{"compound": "V_O near the interfaces of SiO2 on polar-terminated Al0.25Ga0.75N", "system": "within amorphous SiO2, 1.0 Å from interface 1 (Al0.25Ga0.75N (0001), metal face, against SiO2), site bound to 1 Al + 1 Si", "method": "HSE06", "remark": "one site in one model; includes a wider rearrangement of the stack; this method missed its lab check", "+2/0 CTL relative to the Al0.25Ga0.75N VBM [eV]": 2.25, "thermodynamic transition level (+2/0), energy below the conduction band edge of Al0.25Ga0.75N [eV]": 1.47, "defect level (+2/0) above EV of a-SiO2 [eV]": 3.24, "E_CBM(a-SiO2) − ε(+2/0) [eV]": 4.23}
{"compound": "amorphous In2O3 (a-In2O3)", "system": "O atom (bonded to 4 In; 3.82 Å from the defect) at interstitial H (charge +1; as a hydroxyl; nearest metals In at 2.4 Å, In at 2.6 Å, In at 2.7 Å, In at 2.9 Å and In at 3.0 Å)", "method": "r²SCAN", "remark": "such values missed their lab check; a learned potential made the glass", "¹⁷O QCC (C_Q) [MHz]": 1.69, "electric field gradient asymmetry parameter": 0.73}
{"compound": "C-type Y2O3", "system": "Ni_{Y} center, 6-fold O-coordinated Y site, mean distance 2.28 Å, total magnetic moment 1 μB for q = -2 and 0 μB for q = -3, metastable configuration for q = -2", "method": "DD-r2SCAN", "remark": "it has rearranged away from the named sites; a lower electronic state was found; such values missed their lab check", "E_abs for electron photoemission to the conduction band from q = -3 (vertical) [eV]": 1.74}
{"compound": "alpha-Al2O3", "system": "Zr_{Al}–H_{i} pair, most favourable atomic arrangement for each defect charge", "method": "DD-r2SCAN", "remark": "not checked against measurements", "relaxation volume in charge state 0 [Å³]": 13.2, "slope of the defect formation energy versus biaxial strain in the (001) plane (tensile positive) for charge state 0 [meV/%]": -466, "formation energy change per unit tensile strain under [100] uniaxial stress, defect charge 0 [meV/%]": -164}